Simulation summary

[HSE06+D3(BJ)] Pt2SSeTe2 (No. 164), Br-on-S substitution (BrS), 1-in-6 replacement (remark: doubtful: it includes the strain energy of another functional's geometry): energy of substitution = 0.67 eV
[PET-MAD-S 1.6 (machine-learned potential)] Al4B2As3Sb3 (Cm), Sn substituting for Sb (site 2 of 3), 1 in 9: energy of substitution = 1.00 eV
[MACE-MPA-0 (machine-learned potential)] B2 uranium arsenide, Si-on-As substitution (SiAs), 1-in-16 replacement: energy of substitution = 1.12 eV
[PET-OMat-S (machine-learned potential)] Pt2TiZrSi2 (No. 115), Ge-on-Si substitution (GeSi) (site 2 of 2), 1-in-8 replacement: energy of substitution = 0.06 eV
[r2SCAN] PdPt2Fe6Mn3 (No. 25), Ir-on-Pt substitution (IrPt) (next to 6 Fe, 6 Mn, 1 Pd and 1 Pt), 1-in-4 replacement: energy of substitution = 0.61 eV
[LDA] MgSrGe (No. 62), Sb-on-Ge substitution (SbGe), 1-in-8 replacement (remark: doubtful: it includes the strain energy of another functional's geometry): energy of substitution = -0.35 eV
[optPBE-vdW] HfMnAs2 (No. 164), Sb-on-As substitution (SbAs) (next to 3 Hf and 3 Mn), 1-in-16 replacement (remark: doubtful: it includes the strain energy of another functional's geometry): energy of substitution = 0.89 eV
[r2SCAN+D3(BJ)-ATM] ramsdellite TiO2 (Pnma), Lu substituting for Ti, 1 in 8: energy of substitution = 1.89 eV
[r2SCAN] Pb7S2Se3Te2 (No. 2), Sb-on-Se substitution (SbSe) (site 1 of 2), 1-in-6 replacement: energy of substitution = 1.98 eV
[MACE-MPA-0 (machine-learned potential)] TiSiC2 (No. 26), Sc-on-Ti substitution (ScTi), 1-in-8 replacement: energy of substitution = -0.01 eV
[r2SCAN] AlGa7P4As4 (No. 156), Si-on-As substitution (SiAs) (site 4 of 4), 1-in-12 replacement: energy of substitution = 1.64 eV
[LDA] Mo3VS3Te5 (P1), Bi substituting for Mo (site 1 of 3), 1 in 6 (remark: doubtful: it includes the strain energy of another functional's geometry): energy of substitution = 3.97 eV
[rev-vdW-DF2] RuMoVTa (No. 99), Re-on-Mo substitution (Re_Mo), 1-in-8 replacement (remark: doubtful: it includes the strain energy of another functional's geometry): energy of substitution = -0.38 eV
[PBEsol] Ni3CoFe4 (No. 139), Pt-on-Ni substitution (PtNi) (next to 2 Co, 8 Fe and 2 Ni), 1-in-12 replacement: energy of substitution = -0.22 eV
[OFR2] Cu2Sr5O8 (No. 139), Ba-on-Sr substitution (BaSr) (site 2 of 2), 1-in-15 replacement (remark: doubtful: it includes the strain energy of another functional's geometry): energy of substitution = 0.51 eV
[r2SCAN] CuKH2 (No. 122), Mg-on-Cu substitution (MgCu), 1-in-8 replacement: energy of substitution = 1.48 eV
[r2SCAN+D3(BJ)] Bi5SbTe9 (P3m1), Sn substituting for Bi (site 4 of 5), 1 in 15: energy of substitution = 0.31 eV
[PET-MAD-S 1.6 (machine-learned potential)] Pt3AgCu8 (Pmmm), Cd substituting for Cu (site 4 of 5), 1 in 32: energy of substitution = 0.09 eV
[r2SCAN+SOC] Ni2CaBaSi2 (No. 99), K-on-Ba substitution (KBa), 1-in-4 replacement: energy of substitution = 1.18 eV
[vdW-DF-C09] NbS (P-3m1), Pd substituting for Nb, 1 in 18 (remark: doubtful: it includes the strain energy of another functional's geometry): energy of substitution = 1.44 eV
[r2SCAN] Co3Mn4 (No. 148), Cr-on-Mn substitution (CrMn) (next to 6 Co and 2 Mn), 1-in-16 replacement (remark: doubtful): energy of substitution = -0.21 eV
[LDA] Au2Mg5Ba (No. 71), Ca-on-Mg substitution (CaMg) (2-fold site), 1-in-20 replacement (remark: doubtful: it includes the strain energy of another functional's geometry): energy of substitution = 0.12 eV
[LDA] pyrite-type SiN2, Cl-on-N substitution (ClN), 1-in-16 replacement (remark: doubtful: it includes the strain energy of another functional's geometry): energy of substitution = 7.35 eV
[TM] tetragonal SrTiO3 (I4/mcm), Re substituting for Ti, 1 in 8 (remark: doubtful: it includes the strain energy of another functional's geometry): energy of substitution = 5.83 eV
[N12] SnZnCu2Se3Te (No. 8), Au-on-Zn substitution (AuZn), 1-in-4 replacement (remark: doubtful: it includes the strain energy of another functional's geometry): energy of substitution = 1.34 eV
[r2SCAN] AlRuCrHf (No. 216), Ti-on-Cr substitution (TiCr), 1-in-8 replacement: energy of substitution = 0.61 eV
[r2SCAN+D3(BJ)] NaBiHf2O6 (C2/m), Lu substituting for Hf, 1 in 6 (remark: doubtful: it includes the strain energy of another functional's geometry): energy of substitution = 1.69 eV
[MS-PBEl] MoV7 (No. 166), Ta-on-Mo substitution (Ta_Mo), 1-in-4 replacement (remark: doubtful: it includes the strain energy of another functional's geometry): energy of substitution = 0.45 eV
[PET-OMAD-S+D3(BJ) (machine-learned potential)] AgLuTe2 (No. 164), As-on-Te substitution (AsTe), 1-in-18 replacement: energy of substitution = 0.47 eV
[optB88-vdW] 6R-calcium disilicide, Na-on-Ca substitution (NaCa), 1-in-8 replacement (remark: doubtful: it includes the strain energy of another functional's geometry): energy of substitution = 1.24 eV
[PBEsol+D3(BJ)] RbCl (rubidium chloride) (No. 160), Ba-on-Rb substitution (BaRb) (site 1 of 2), 1-in-14 replacement (remark: doubtful: it includes the strain energy of another functional's geometry): energy of substitution = 0.91 eV
[HSE06] Al5BN3As3 (No. 156), P-on-N substitution (PN) (site 1 of 3), 1-in-12 replacement (remark: doubtful: it includes the strain energy of another functional's geometry): energy of substitution = 0.92 eV